First-principles data

| compound | space group | system | functional | remark | result |
|---|---|---|---|---|---|
| gaseous TeI2 | - | name: tellurium diiodide | binary-encounter-Bethe (BEB) theory on Hartree-Fock orbitals with an ωB97M-V threshold | not checked against measurements | total cross section for ionization by electron impact at 70 eV 15.2 Å²; total cross section for ionization by electron impact at 100 eV 13.7 Å²; total cross section for ionization by electron impact at 200 eV 9.80 Å²; total cross section for ionization by electron impact at 500 eV 5.31 Å²; total cross section for ionization by electron impact at 1000 eV 3.11 Å² |
| amorphous InGaZnO4 of low density (5.53 g/cm³) | - | O atom (neighbours Zn at 2.03 Å (which has 4 O), In at 2.12 Å (5 O), Zn at 2.15 Å (5 O), In at 2.16 Å (6 O); 4.91 Å from the defect) at an O vacancy (charge +1; the missing O was bonded to 1 Ga and 2 Zn; nearest metals Ga at 1.8 Å, Zn at 1.9 Å, Zn at 2.2 Å, Zn at 3.2 Å and Zn at 3.5 Å) | HSE06 on r2SCAN geometries | a learned potential made the glass; this form is never the stable one in HSE06 | N_s↑ − N_s↓ in the atom's PAW sphere 0.009 electrons; p-orbital spin population in the atom's PAW sphere 0.081 electrons |
| amorphous ternary oxide containing gallium and zinc in a mole ratio of 5 to 1 | - | O atom (bonded to 2 Ga and 1 Zn; 2.14 Å from the defect) at an O vacancy (charge +2; the missing O was bonded to 3 Ga; nearest metals Ga at 2.3 Å, Ga at 2.3 Å, Ga at 2.6 Å, Ga at 2.8 Å and Ga at 3.5 Å) | HSE06 on r2SCAN geometries | such values missed their lab check; a learned potential made the glass | ¹⁷O quadrupole coupling C_Q (eQV_zz/h) 5.00 MHz |
| the gas-phase dissociative ionization e⁻ + Si(OH)(OtBu)3 → Si(OtBu)3 + OH⁺ + 2 e⁻ | - | - | ωB97M-V//ωB97X-D3(BJ) | not checked against measurements | thermodynamic threshold energy at 0 K 18.97 eV |
| one Zr atom replacing one Si atom 4.6 Å under the Si-terminated (111) face of NiSi2 | - | - | BEEF-vdW on rescaled rev-vdW-DF2 geometries | the same calculation in rev-vdW-DF2 missed its lab check on pure metals | reaction energy ΔE for host + Zr(s) → Zr-substituted host + Si(s) 0.16 eV |
| acac adsorbed on Pt(111) | - | acac: acetylacetonate | RPBE//rev-vdW-DF2 | the same calculation in rev-vdW-DF2 missed its lab check | formation energy E_f with respect to gaseous CH4, H2O and H2 7.24 eV |
| one Cu atom on free-standing monolayer 1H-MoTe2 with O in place of one Te of the upper face | - | - | r2SCAN+rVV10 | not checked against measurements | penetration barrier from above, relative to the landing site 0.76 eV; activation energy for passing through the sheet from below, starting from the landing site 0.74 eV |
| dissociative electron ionisation of an isolated AsOCl2 molecule giving neutral AsCl2, O⁺ and 2 outgoing electrons | - | - | ωB97M-V//ωB97X-D3(BJ) | not checked against measurements | thermodynamic threshold energy at 0 K 16.98 eV |
| an isolated pair of neutral O and Cl atoms | - | lowest electronic state found, relative to the separate atoms | scalar-relativistic PBE0 | not checked against measurements | two-body interaction energy at 0.1 Å separation 10137.0 eV; two-body interaction energy at 0.125 Å separation 7121.0 eV; two-body interaction energy at 0.15 Å separation 5264.8 eV; two-body interaction energy at 0.2 Å separation 3140.4 eV; two-body interaction energy at 0.25 Å separation 1989.4 eV; two-body interaction energy at 0.3 Å separation 1315.7 eV |
| ordered Hf0.5Zr0.5O2 | Pc | H–Ga complex (H(i)–Ga(Hf)), polar orthorhombic phase, Hf and Zr in alternate (001) planes, charge -2, atom: Ga with 6 O at 1.97 to 2.29 Å, part of the defect | r2SCAN | - | net Bader charge on Ga in the ground state 1.97 e |
| a-InGaZnO (In:Ga:Zn = 5:1:6) | - | In atom (bonded to 5 O; 3.76 Å from the defect) at an O vacancy holding one H (charge +1; as H on metal; the missing O was bonded to 2 In and 2 Zn; nearest metals Zn at 2.2 Å, In at 2.2 Å, Zn at 2.6 Å, Zn at 2.6 Å and In at 2.7 Å) | HSE06 on r2SCAN geometries | such values missed their lab check, which had only other elements; a learned potential made the glass | ¹¹⁵In NMR quadrupolar coupling parameter C_Q 168 MHz |
| Sb in place of one Si atom in the top plane of the Co/Si-terminated CoSi(100) surface | - | - | rev-vdW-DF2 | this method missed its lab check on pure metals | ΔE_seg (this site minus the equivalent site at 4.4 Å depth) -2.76 eV |
| diamond-cubic Ge | Fd-3m | interstitial Mg | HSE06 | - | r_min(Mg–Ge), charge state q = +2 2.59 Å; r_min(Mg–Ge), charge state q = +1 2.61 Å |
| decomposition of surface-bound cyclo[C(C(C)(CH))CCC(CH3)(O)CHCH] to adsorbed cyclo[C(C(C)2)CCC(CH3)(O)CHCH] and adsorbed H over Ru(10-11) | - | - | harmonic transition-state theory on RPBE//rev-vdW-DF2 | - | log10 of the forward rate constant in s⁻¹ at 200 °C 4.1; log10 of the forward rate constant in s⁻¹ at 300 °C 5.8; log10 of the forward rate constant in s⁻¹ at 400 °C 6.9; log10 of the reverse rate coefficient in s⁻¹ per surface site at 300 °C, for unit coverages of the reacting species 7.0 |
| pristine Cu(111) | - | tetrakis(tert-butoxo)hafnium adsorbed on a full inhibitor layer of acetylacetone (enol) (bound by Hacac → C5H7O2* + ½ H2; 2.7 per nm²), in-plane cell area 1.48 nm² | rev-vdW-DF2//r2SCAN+rVV10 | not checked against measurements; the inhibitors move aside, over an unknown barrier | E_ads of the molecule (negative = bound) -0.52 eV |
| aluminum nitride AlN | - | vacancy–O complex (V(Al)–O(N)), charge 0, spin 1, about Cs symmetry, nucleus: Al with 4 N at 1.83 to 1.92 Å, 4.54 Å from the atom with the most spin | DD-PBE0 on HSE06 geometries | the isotropic part lacks core polarization | isotropic component of the aluminum-27 hyperfine interaction -4.47 MHz; ²⁷Al dipolar hyperfine coupling b (A_∥ = a_iso + 2b) 0.46 MHz |
| bare r-TiO2(110) (r = rutile) | - | reaction Ti(tfac)* + Htfac(g) → Ti(tfac)2* + H* (on O) (tfac = trifluoroacetylacetonate) at a top Ti atom (originally bonded to 5 O), 1.15 nm² slab cell | ωB97M-V//r2SCAN+rVV10 | not checked against measurements; a state may be metastable; sensitive to the slab's thickness | ligand-uptake reaction energy -0.70 eV |
| alpha-Ti | P6_3/mmc | interstitial H (H(i)), in the lowest-lying minimum on its diffusion path | RPBE | a rival form or path lies close; the same calculation in PBEsol missed its lab check | lowest eigenvalue of the elastic dipole tensor (positive for lattice expansion) 1.0 eV; intermediate eigenvalue of the elastic dipole tensor (positive for lattice expansion) 1.0 eV; largest eigenvalue of the defect force-dipole tensor (positive when the defect expands the lattice) 1.3 eV |
| gas-phase reaction Zn(NEt2)2 + H2S → Zn(NEt2)(SH) + HNEt2 | - | - | transition-state theory on r2SCAN-D4//PBE0-D3(BJ) | not checked against measurements; the reactants first form a complex; the barrier from the reactants' complex may be much higher | log10 k_eff (s⁻¹) per molecule at 100 Pa co-reactant pressure and 200 °C 3.7; log10 k_eff (s⁻¹) per molecule at 100 Pa co-reactant pressure and 300 °C 3.5; log10 k_eff (s⁻¹) per molecule at 100 Pa co-reactant pressure and 400 °C 3.3 |
| α-quartz SiO2 | P3_221 | C–C complex (C(Si)–C(Si)), charge +1, spin 1/2, about C1 symmetry, nucleus: O with 1 Si at 1.66 Å, with the most spin | r2SCAN on HSE06 geometries | in a test radical the isotropic part was over 25% off the all-electron value | a_iso(¹⁷O) -92.6 MHz; oxygen-17 anisotropic hyperfine constant b, defined by A∥ = a + 2b -134 MHz |
| β-phase ZrF4(-111) | - | ligand transfer F* + HCl → Cl* + HF, which hands Cl to a top Zr atom (originally bonded to 6 F), 1.80 nm² slab cell | ωB97M-V//r2SCAN+rVV10 | not checked against measurements | initial-state adsorption energy E_ads (negative values indicate binding) -0.39 eV; ΔE (separated reactants → separated products) 0.29 eV; final-state energy before desorption, relative to the separated reactants 0.14 eV; E_des of the gaseous product 0.16 eV |
| transition state of the gas-phase reaction Al(CH3CH(CH3)O)(CH3)2 + Si(NH2)(OSiH3)3 → Al(NHSi(OSiH3)3)(CH3CH(CH3)O)(CH3) + CH4 | - | singlet path; second reactant: a molecular model of an amino group on oxide; surface modeled: silicon oxynitride | ωB97X-D3(BJ) | - | H-C distance (forming bond) 1.46 Å; Mayer bond order between the bond-forming H and C atoms 0.41 |
| Nb(110) whose terrace holds 3.3 Cl atoms per nm² | - | etch step *NbCl2 + *Cl → NbCl3(g) (the Nb is an adatom, and takes Cl from the terrace), 1.23 nm² slab cell | RPBE//r2SCAN+rVV10 | not checked against measurements | energy of reaction to the adsorbed products, desorption energy not included 0.37 eV; E_rxn to the adsorbed product (lowest-energy configuration found) 0.26 eV |
| a-InGaZnO (In:Ga:Zn = 1:3:6) | - | O atom (bonded to 2 Ga and 2 Zn; 2.56 Å from the defect) at interstitial H (charge -1; as H on metal; nearest metals Zn at 1.7 Å, Zn at 1.7 Å, Ga at 2.6 Å, Zn at 2.7 Å and Ga at 3.0 Å) | r2SCAN | such values missed their lab check; a learned potential made the glass; usually not the lowest form at this charge | ¹⁷O quadrupole coupling C_Q (eQV_zz/h) -2.47 MHz; asymmetry parameter of the nuclear quadrupole interaction 0.38 |
| gas-phase reaction Fe(vtms)(CO)4 → Fe(vtms)(CO)3 + CO | - | vtms: vinyltrimethylsilane | r2SCAN-D4//PBE0-D3(BJ) | this method missed its lab check; a ground state's spin is unsure | DH_298 (bond dissociation enthalpy) 148.1 kJ mol⁻¹ |
| electron-induced dipolar dissociation of gaseous SiHCl2Br into H⁻ and SiCl2Br⁺ | - | - | CCSD(T)//ωB97X-D3(BJ) | not checked against measurements | thermodynamic threshold energy at 0 K 10.90 eV |
| BuSH adsorbed on a free monolayer of MoS2 | - | 0.72 intact molecules per nm² | r2SCAN+rVV10 | - | net Bader charge of the adsorbate 0.01 e; adsorption-induced vacuum level shift 0.03 eV |
| orthorhombic GeSe | - | interstitial N (N(i)) | r2SCAN+rVV10 | - | r_min(N–Ge), charge state q = +1 1.88 Å; r_min(N–Se), charge state q = -1 1.89 Å; r_min(N–Ge), charge state q = -3 1.86 Å |
| Sr3Al2Ge2 | Immm | r2SCAN structure, axes a < b < c | HSE06 | - | specific Sharvin conductance, (001) plane 0.0461 ×10¹⁵ S/m²; specific Sharvin conductance, (100) plane 0.227 ×10¹⁵ S/m²; specific Sharvin conductance, (010) plane 0.183 ×10¹⁵ S/m²; specific Sharvin conductance, (110) plane 0.221 ×10¹⁵ S/m²; specific Sharvin conductance, (101) plane 0.222 ×10¹⁵ S/m²; specific Sharvin conductance, (011) plane 0.179 ×10¹⁵ S/m² |
| amorphous ternary oxide containing indium and gallium in a mole ratio of 1 to 1 | - | O atom (bonded to 3 In and 1 Ga; 3.83 Å from the defect) at an O vacancy holding two H (charge 0; as two H on metals; the missing O was bonded to 1 In and 2 Ga; nearest metals Ga at 1.9 Å, Ga at 2.0 Å, In at 2.2 Å, In at 3.5 Å and Ga at 3.7 Å) | r2SCAN | such values missed their lab check; a learned potential made the glass; the sign means little, as η is near 1 | ¹⁷O quadrupole coupling C_Q (eQV_zz/h) -2.34 MHz; asymmetry parameter of the nuclear quadrupole interaction 1 |
| amorphous Si2N2O | - | one Ar atom, at one cell's lowest site, centred 3.21 Å from the nearest atom of the undisturbed glass, closest contact Ar to O 3.23 Å | r2SCAN on r2SCAN+rVV10 geometries | not checked against measurements; a learned potential made the glass | solution energy (relative to the free gas, negative if bound) -0.05 eV |
| NH2 on Se's site in free-standing monolayer 2H-WSe2 | - | - | rev-vdW-DF2 | - | equilibrium charge state at midgap 1 e |